crystal & symmetry & theory & volume [Å³/atom] \\
\hline
Ba24Cr7MoO48 & Cm & r²SCAN & 20.3 \\
cubic TaK3Se4 & No. 217 & r2SCAN+rVV10 & 31.4 \\
Pb2CdTeO6 & P21/c & r2SCAN+rVV10 & 13.9 \\
Na5GaGe2 & P21/m & r²SCAN & 26.1 \\